Calculations on TiSnS2Se2 in Cm with HISS yield a density of electronic states g(E) within roughly 0.4 eV on either side of the Fermi level of 0.031 states/eV per atom.
With hybrid DFT (HSE06), we obtain for Mg2NbIn in P4/mmm a density of electronic states g(E) within roughly 0.4 eV on either side of the Fermi level of 0.281 states/eV per atom.
Calculations on Va(Nb)[0] in NbV2 in Fd-3m (24 atoms per supercell) with DFT (PBEsol) (remark: doubtful: the average over energy may be far from the value at the Fermi level itself, and can even change the other way) yield a density of electronic states g(E) within roughly 0.4 eV on either side of the Fermi level of 1.331 states/eV per atom.
With DFT (r2SCAN), we obtain for Ge(Sb) in Hf3Ti7Ga3Sb3 in P-62m (sublattice concentration 1/6) a density of electronic states g(E) within roughly 0.4 eV on either side of the Fermi level of 0.669 states/eV per atom.
With optB88-vdW, we obtain for ScPt2Sn in P6_3/mmc a density of electronic states g(E) within roughly 0.4 eV on either side of the Fermi level of 0.436 states/eV per atom.
With WC, we obtain for MgSc2Sn2 in P4/mbm a density of electronic states g(E) within roughly 0.4 eV on either side of the Fermi level of 0.523 states/eV per atom.
With DFT-LDA, we obtain for Sb(Mo) in D019 MoCo3 (sublattice concentration 1/6) a density of electronic states g(E) within roughly 0.4 eV on either side of the Fermi level of 1.068 states/eV per atom, a M_tot per cell of 0.006 Bohr magnetons and a largest local magnetic moment (spin contribution) of 0.000 Bohr magnetons.
With DFT (PBEsol), we obtain for Zn(Co) in full-Heusler MnCo2Al (sublattice concentration 1/16) a density of electronic states g(E) within roughly 0.4 eV on either side of the Fermi level of 0.667 states/eV per atom, a spin polarisation in the vicinity of the Fermi level of 55.28 %, a M_tot per cell of 31.89 Bohr magnetons and a largest local magnetic moment (spin contribution) of 2.615 Bohr magnetons.
With DFT (r2SCAN), we obtain for Ag substituting for Ir (site 2 of 2) in Mg2Ir3Zn3 in Amm2 (1 in 9) a density of electronic states g(E) within roughly 0.4 eV on either side of the Fermi level of 0.344 states/eV per atom.
With DFT (r2SCAN), we obtain for TaNb2W3Al2 in C2 a density of electronic states g(E) within roughly 0.4 eV on either side of the Fermi level of 0.891 states/eV per atom and an enthalpy of mixing ΔH_mix from the R32 end members Ta3W3Al2 and Nb3W3Al2 of -0.151 meV per atom.
Calculations on TiFe6Sn6 in P6/mmm with DFT (PBEsol) (remark: not the ground state) yield a density of electronic states g(E) within roughly 0.4 eV on either side of the Fermi level of 0.861 states/eV per atom, a spin polarisation in the vicinity of the Fermi level of -22.63 % and a largest local magnetic moment (spin contribution) of 2.147 Bohr magnetons.
Calculations on CaLa2Ag5Au in Amm2 with DFT (r2SCAN) yield a density of electronic states g(E) within roughly 0.4 eV on either side of the Fermi level of 0.631 states/eV per atom and an enthalpy of mixing ΔH_mix from the P6/mmm end members CaLa2Ag6 and CaLa2Au6 of -14.61 meV per atom.
With DFT (PBEsol), we obtain for Cd(Au) in Rh3AuZn4 in Pmmm (sublattice concentration 1/4) a density of electronic states g(E) within roughly 0.4 eV on either side of the Fermi level of 0.334 states/eV per atom.
Calculations on Si(Ga) in Ni3Ga2Al in P-3m1 (sublattice concentration 1/12) with hybrid DFT (HSE06) yield a density of electronic states g(E) within roughly 0.4 eV on either side of the Fermi level of 0.275 states/eV per atom.
With hybrid DFT (HSE06), we obtain for Fe substituting for Be (next to 10 Be, 1 Ni and 3 Zn) in Be6NiZn in R-3m (1 in 24) a density of electronic states g(E) within roughly 0.4 eV on either side of the Fermi level of 0.185 states/eV per atom, a spin polarisation in the vicinity of the Fermi level of -1.88 %, a M_tot per cell of 2.393 Bohr magnetons and a largest local magnetic moment (spin contribution) of 2.499 Bohr magnetons.
Calculations on a neutral Pt-on-Ni antisite in MgPt2Ni in P4/mmm (32-atom cell) with DFT (r2SCAN) yield a density of electronic states g(E) within roughly 0.4 eV on either side of the Fermi level of 0.647 states/eV per atom, a spin polarisation in the vicinity of the Fermi level of -32.48 %, a M_tot per cell of 8.952 Bohr magnetons and a largest local magnetic moment (spin contribution) of 0.925 Bohr magnetons.